DFT results

SiCl3OCH3 adsorbed on Si-terminated ZrSi2(021) (axes c < a < b) by rev-vdW-DF2 (remark: an adsorbed state has a lower form, perhaps behind a barrier) -> C–H bond distance in the adsorbate 1.10 Å, C–O bond distance in the adsorbate 1.44 Å, O–Si bond distance in the adsorbate 1.62 Å, longest Si-Cl bond length in the adsorbate 2.05 Å